Simulation summary

Calculations on monoclinic Zn2Sr3Si4 (C2/m) with DFT-r2SCAN yield an EFG Vzz (Zn) of 8.32 ×10²¹ V/m², a (Vxx − Vyy)/Vzz at the Zn site of 0.21, a magnitude of CQ(Zn) of 24.5 MHz and a highest zero-field quadrupole resonance frequency of the Zn nuclei of 7.30 MHz. Calculations on rhombohedral Bi2Se2S (R-3m) with r²SCAN+rVV10 yield an EFG Vzz (S) of 2.31 ×10²¹ V/m², a (Vxx − Vyy)/Vzz at the S site of 0.00, a magnitude of CQ(S) of 3.88 MHz and a highest zero-field quadrupole resonance frequency of the S nuclei of 1.94 MHz. Calculations on tetragonal ZnPdNiMg (I-4m2) with DFT-r2SCAN yield an EFG Vzz (Mg) of -0.41 ×10²¹ V/m², a (Vxx − Vyy)/Vzz at the Mg site of 0.00, a magnitude of CQ(Mg) of 1.99 MHz, a highest zero-field quadrupole resonance frequency of the Mg nuclei of 0.596 MHz, an EFG Vzz (Ni) of 2.41 ×10²¹ V/m² and a (Vxx − Vyy)/Vzz at the Ni site of 0.00. Calculations on hexagonal Al4SiC4 (P6_3mc) with DFT-r2SCAN yield an EFG Vzz (Si) of -1.34 ×10²¹ V/m² and a (Vxx − Vyy)/Vzz at the Si site of 0.00. Calculations on cubic Pu4KCl12 (Im-3) with r²SCAN+U yield an EFG Vzz (K) of -0.07 ×10²¹ V/m², a (Vxx − Vyy)/Vzz at the K site of 0.07, a magnitude of CQ(K) of 0.100 MHz, a highest zero-field quadrupole resonance frequency of the K nuclei of 0.050 MHz, an EFG Vzz (Cl) of 5.83 ×10²¹ V/m² and a (Vxx − Vyy)/Vzz at the Cl site of 0.09. Calculations on orthorhombic SnRu6Zr5 (Immm) with DFT-r2SCAN yield an EFG Vzz (Sn) of 2.12 ×10²¹ V/m² and a (Vxx − Vyy)/Vzz at the Sn site of 0.27. With DFT-r2SCAN, we obtain for orthorhombic Al3CuScY2Ge2 (Amm2) an EFG Vzz (Y) of 1.76 ×10²¹ V/m², a (Vxx − Vyy)/Vzz at the Y site of 0.07, an EFG Vzz (Sc) of 0.79 ×10²¹ V/m², a (Vxx − Vyy)/Vzz at the Sc site of 0.04, a magnitude of CQ(Sc) of 4.19 MHz and a highest zero-field quadrupole resonance frequency of the Sc nuclei of 0.898 MHz. Calculations on rhombohedral CrSb3P6O24 (R3) with r²SCAN+U yield an EFG Vzz (Cr) of -0.015 ×10²¹ V/m², a (Vxx − Vyy)/Vzz at the Cr site of 0.00, a magnitude of CQ(Cr) of 0.055 MHz and a highest zero-field quadrupole resonance frequency of the Cr nuclei of 0.028 MHz. With DFT-r2SCAN, we obtain for HfTiCSe (P-6m2) an EFG Vzz (Hf) of 7.44 ×10²¹ V/m², a (Vxx − Vyy)/Vzz at the Hf site of 0.00, a magnitude of CQ(Hf) of 606 MHz, a highest zero-field quadrupole resonance frequency of the Hf nuclei of 130 MHz, an EFG Vzz (Ti) of 0.61 ×10²¹ V/m² and a (Vxx − Vyy)/Vzz at the Ti site of 0.00. Calculations on YZrCu2 (P4/mmm) with DFT-r2SCAN yield an EFG Vzz (Y) of -5.63 ×10²¹ V/m², a (Vxx − Vyy)/Vzz at the Y site of 0.00, an EFG Vzz (Zr) of 7.08 ×10²¹ V/m², a (Vxx − Vyy)/Vzz at the Zr site of 0.00, a magnitude of CQ(Zr) of 30.1 MHz and a highest zero-field quadrupole resonance frequency of the Zr nuclei of 9.04 MHz. Calculations on cubic Mn7SmO12 (Im-3) with r²SCAN+U yield an EFG Vzz (Sm) of 0.00 ×10²¹ V/m², an EFG Vzz (O) of -6.48 ×10²¹ V/m², a (Vxx − Vyy)/Vzz at the O site of 0.47, a magnitude of CQ(O) of 4.01 MHz and a highest zero-field quadrupole resonance frequency of the O nuclei of 1.16 MHz. Calculations on triclinic RuTlKO4 (P-1) with r²SCAN+rVV10 yield an EFG Vzz (K) of -2.12 ×10²¹ V/m², a (Vxx − Vyy)/Vzz at the K site of 0.56, a magnitude of CQ(K) of 3.09 MHz, a highest zero-field quadrupole resonance frequency of the K nuclei of 1.62 MHz, an EFG Vzz (Tl) of -10.7 ×10²¹ V/m² and a (Vxx − Vyy)/Vzz at the Tl site of 0.83. Calculations on rhombohedral MnBi2Te4 (R-3m) with r²SCAN+rVV10 yield an EFG Vzz (Bi) of 2.61 ×10²¹ V/m², a (Vxx − Vyy)/Vzz at the Bi site of 0.00, a magnitude of CQ(Bi) of 26.6 MHz, a highest zero-field quadrupole resonance frequency of the Bi nuclei of 4.43 MHz, an EFG Vzz (Mn) of 0.39 ×10²¹ V/m² and a (Vxx − Vyy)/Vzz at the Mn site of 0.00. With DFT-r2SCAN, we obtain for SrZnOSe (Cmc21) an EFG Vzz (Sr) of 7.09 ×10²¹ V/m², a (Vxx − Vyy)/Vzz at the Sr site of 0.90, a magnitude of CQ(Sr) of 52.3 MHz, a highest zero-field quadrupole resonance frequency of the Sr nuclei of 8.11 MHz, an EFG Vzz (Zn) of -7.01 ×10²¹ V/m² and a (Vxx − Vyy)/Vzz at the Zn site of 0.31. With r²SCAN+rVV10, we obtain for monoclinic PaTl2I4Br2 (C2/m) an EFG Vzz (Br) of 3.09 ×10²¹ V/m², a (Vxx − Vyy)/Vzz at the Br site of 0.30, a magnitude of CQ(Br) of 23.0 MHz and a highest zero-field quadrupole resonance frequency of the Br nuclei of 11.7 MHz. Calculations on orthorhombic Au3Pd2Mn (Fddd) with DFT-r2SCAN yield an EFG Vzz (Mn) of 0.64 ×10²¹ V/m², a (Vxx − Vyy)/Vzz at the Mn site of 0.47, a magnitude of CQ(Mn) of 5.07 MHz, a highest zero-field quadrupole resonance frequency of the Mn nuclei of 1.46 MHz, an EFG Vzz (Pd) of -2.48 ×10²¹ V/m² and a (Vxx − Vyy)/Vzz at the Pd site of 0.26. Calculations on trigonal ordered Sr0.5Ca0.5NiAs (P-3m1) with DFT-r2SCAN yield an EFG Vzz (Sr) of -4.03 ×10²¹ V/m², a (Vxx − Vyy)/Vzz at the Sr site of 0.00, a magnitude of CQ(Sr) of 29.7 MHz, a highest zero-field quadrupole resonance frequency of the Sr nuclei of 4.95 MHz, an EFG Vzz (Ca) of -0.96 ×10²¹ V/m² and a (Vxx − Vyy)/Vzz at the Ca site of 0.00. Calculations on tetragonal SnBaAs2 (I-42d) with r²SCAN+rVV10 yield an EFG Vzz (As) of -16.1 ×10²¹ V/m², a (Vxx − Vyy)/Vzz at the As site of 0.99, a magnitude of CQ(As) of 121 MHz and a highest zero-field quadrupole resonance frequency of the As nuclei of 69.6 MHz. With r²SCAN+U, we obtain for tetragonal FeAcBaO4 (I4mm) an EFG Vzz (Ba) of -4.18 ×10²¹ V/m², a (Vxx − Vyy)/Vzz at the Ba site of 0.00, a magnitude of CQ(Ba) of 23.9 MHz, a highest zero-field quadrupole resonance frequency of the Ba nuclei of 11.9 MHz, an EFG Vzz (Fe) of 3.19 ×10²¹ V/m² and a (Vxx − Vyy)/Vzz at the Fe site of 0.01. Calculations on ScPtGaGe (Amm2) with DFT-r2SCAN yield an EFG Vzz (Ga) of 4.79 ×10²¹ V/m², a (Vxx − Vyy)/Vzz at the Ga site of 0.26, a magnitude of CQ(Ga) of 19.8 MHz, a highest zero-field quadrupole resonance frequency of the Ga nuclei of 10.0 MHz, an EFG Vzz (Ge) of -3.81 ×10²¹ V/m² and a (Vxx − Vyy)/Vzz at the Ge site of 0.64. Calculations on Hg5At2 (C2/m) with r²SCAN+rVV10 yield an EFG Vzz (At) of 107 ×10²¹ V/m² and a (Vxx − Vyy)/Vzz at the At site of 0.25. Calculations on orthorhombic GaInMgSc (Pmmm) with DFT-r2SCAN yield an EFG Vzz (Sc) of -0.54 ×10²¹ V/m², a (Vxx − Vyy)/Vzz at the Sc site of 0.37, a magnitude of CQ(Sc) of 2.85 MHz, a highest zero-field quadrupole resonance frequency of the Sc nuclei of 0.602 MHz, an EFG Vzz (Mg) of 0.65 ×10²¹ V/m² and a (Vxx − Vyy)/Vzz at the Mg site of 0.58. Calculations on tetragonal SnAuAg2Se4 (I-42m) with r²SCAN+rVV10 yield an EFG Vzz (Ag) of -2.56 ×10²¹ V/m², a (Vxx − Vyy)/Vzz at the Ag site of 0.00, an EFG Vzz (Sn) of -0.17 ×10²¹ V/m², a (Vxx − Vyy)/Vzz at the Sn site of 0.00, an EFG Vzz (Se) of 22.7 ×10²¹ V/m² and a (Vxx − Vyy)/Vzz at the Se site of 0.50. With r²SCAN+U+rVV10, we obtain for monoclinic CoTlCsI4 (P2_1/m) an EFG Vzz (Cs) of -3.93 ×10²¹ V/m², a (Vxx − Vyy)/Vzz at the Cs site of 0.55, a magnitude of CQ(Cs) of 0.326 MHz, a highest zero-field quadrupole resonance frequency of the Cs nuclei of 0.068 MHz, an EFG Vzz (Tl) of -2.48 ×10²¹ V/m² and a (Vxx − Vyy)/Vzz at the Tl site of 0.12. With DFT-r2SCAN, we obtain for rhombohedral Y8C3Se4S (R-3m) an EFG Vzz (C) of -0.18 ×10²¹ V/m², a (Vxx − Vyy)/Vzz at the C site of 0.35, an EFG Vzz (S) of -0.15 ×10²¹ V/m², a (Vxx − Vyy)/Vzz at the S site of 0.00, a magnitude of CQ(S) of 0.258 MHz and a highest zero-field quadrupole resonance frequency of the S nuclei of 0.129 MHz. With DFT-r2SCAN, we obtain for Fe2P3Se (Pm) an EFG Vzz (Se) of -14.4 ×10²¹ V/m² and a (Vxx − Vyy)/Vzz at the Se site of 0.05. With DFT-r2SCAN, we obtain for rhombohedral ordered Cs0.125Rb0.5K0.375F (R-3m) an EFG Vzz (Cs) of 4.34 ×10²¹ V/m², a (Vxx − Vyy)/Vzz at the Cs site of 0.00, a magnitude of CQ(Cs) of 0.360 MHz, a highest zero-field quadrupole resonance frequency of the Cs nuclei of 0.077 MHz, an EFG Vzz (K) of -0.85 ×10²¹ V/m² and a (Vxx − Vyy)/Vzz at the K site of 0.02. With DFT-r2SCAN, we obtain for cubic Fe5Sc (F-43m) an EFG Vzz (Sc) of 0.00 ×10²¹ V/m². Calculations on tetragonal AlRh6Cr (P4/mmm) with DFT-r2SCAN yield an EFG Vzz (Cr) of -0.84 ×10²¹ V/m², a (Vxx − Vyy)/Vzz at the Cr site of 0.00, a magnitude of CQ(Cr) of 3.05 MHz, a highest zero-field quadrupole resonance frequency of the Cr nuclei of 1.53 MHz, an EFG Vzz (Al) of 0.18 ×10²¹ V/m² and a (Vxx − Vyy)/Vzz at the Al site of 0.00. With DFT-r2SCAN, we obtain for tetragonal AcLiOS (P4/nmm) an EFG Vzz (O) of 0.83 ×10²¹ V/m², a (Vxx − Vyy)/Vzz at the O site of 0.00, a magnitude of CQ(O) of 0.517 MHz, a highest zero-field quadrupole resonance frequency of the O nuclei of 0.155 MHz, an EFG Vzz (S) of -0.88 ×10²¹ V/m² and a (Vxx − Vyy)/Vzz at the S site of 0.00. Calculations on orthorhombic La2Se3O9 (Pnma) with DFT-r2SCAN yield an EFG Vzz (La) of 7.07 ×10²¹ V/m², a (Vxx − Vyy)/Vzz at the La site of 0.63, a magnitude of CQ(La) of 35.2 MHz and a highest zero-field quadrupole resonance frequency of the La nuclei of 7.23 MHz. With DFT-r2SCAN, we obtain for trigonal RhBiTeO6 (P-31c) an EFG Vzz (Bi) of -14.1 ×10²¹ V/m², a (Vxx − Vyy)/Vzz at the Bi site of 0.00, a magnitude of CQ(Bi) of 144 MHz, a highest zero-field quadrupole resonance frequency of the Bi nuclei of 24.0 MHz, an EFG Vzz (Rh) of -1.59 ×10²¹ V/m² and a (Vxx − Vyy)/Vzz at the Rh site of 0.00.